DFT-HSE06 gives RbLiMoO4 in Cc, #9 an atomic volume of 18.9 Å³/atom.

DFT-r2SCAN gives Ca2RhNbO6 in P2_1/m, #11 a heat of formation of -2.66 eV atom⁻¹.

DFT-r2SCAN gives La2GaGe2 in P4/mbm, #127 a net spin moment of 0.00 μB per atom.

r2SCAN+U predicts that KNiCrF6 in F-43m has a formation energy with respect to competing phases of 16 meV/atom.

DFT-HSE06 predicts that RbNaTl2Te4 in I422, #97 has a theoretical direct band gap of 0.86 eV.

DFT-HSE06 gives Na3V5O12 in C2/c, #15 a bandgap calculated with the HSE06 hybrid functional of 2.10 eV.

DFT-r2SCAN predicts that full-Heusler Na2TlSb has a heat of formation of -0.42 eV atom⁻¹.

DFT-r2SCAN gives LiGd2AsS2 in Immm a heat of formation of -1.92 eV atom⁻¹.

DFT-r2SCAN predicts that vacancy-ordered double perovskite Cs2PdBr6 in Fm-3m, #225 has a net spin moment of 0.00 μB per atom.

DFT-r2SCAN gives Li2MnBi2 in Ibam, #72 a heat of formation of -0.21 eV atom⁻¹.

DFT-HSE06 predicts that Mg2Al2Se5 in P2_1, #4 has a theoretical band gap Eg of 3.64 eV.

diffusion Monte Carlo on cohesion (with LDA's fixed nodes, against r2SCAN) predicts that BeH2 in I-42d has a DMC correction to the cohesive energy of -0.12 eV atom⁻¹.